| Compound | Symmetry | Method | Result |
|---|---|---|---|
| ordered In0.75Ga0.25Te | I-42m | r2SCAN+rVV10 | average atomic basin volume of indium from Bader analysis 25.6 Å^3; average atomic basin volume of gallium from Bader analysis 17.0 Å^3; average atomic basin volume of tellurium from Bader analysis 38.5 Å^3 |
| RbCrSn2Cl8 | P-1 | r2SCAN+U+rVV10 | effective mass of electrons along the crystallographic c axis 3.5 m_0 |
| RbZnMnCl5 | C2/c | r2SCAN+U+rVV10 | average QTAIM charge of Rb 0.87 e; average QTAIM charge of Zn 1.18 e; average QTAIM charge of Mn 1.47 e; average QTAIM charge of Cl -0.71 e |
| TiNbTe4 | C2/m | r2SCAN+rVV10 | DOS at the Fermi level 0.57 per eV per atom |
| Ca2Ag4In3 | P-3m1 | r²SCAN | shortest Ag–Ag bond length 2.80 Å; minimum Ag–In interatomic distance 2.91 Å; minimum Ca–Ag interatomic distance 2.96 Å |
| TaCoGa2 | P4/mmm | r²SCAN | average QTAIM charge of Ta 0.54 e; average QTAIM charge of Co -0.36 e; average QTAIM charge of Ga -0.09 e |
| VFeZn | P3m1 | r²SCAN | reflectance dip wavelength 740 nm; reflectance at the dip 54 % |
| Rb2AcPuO6 | Fm-3m | r2SCAN+U | average atomic basin volume of rubidium from Bader analysis 24.4 Å^3; average atomic basin volume of actinium from Bader analysis 21.7 Å^3; average atomic basin volume of plutonium from Bader analysis 12.9 Å^3; average atomic basin volume of oxygen from Bader analysis 16.0 Å^3 |